dissociation of adsorbed CH2 into adsorbed CH and H on Mo(321) | r2SCAN+rVV10//rev-vdW-DF2 (remark: not checked against measurements) | reaction energy (each species adsorbed separately) -0.70 eV
bare Ru(0001) surface, reaction BuCCH → C6H9* + H* (by C-H scission; BuCCH = 1-hexyne), 1.01 nm² supercell | rev-vdW-DF2//r2SCAN+rVV10 (remark: not checked against measurements) | reaction energy (from the separated reactants to the adsorbed products) -3.42 eV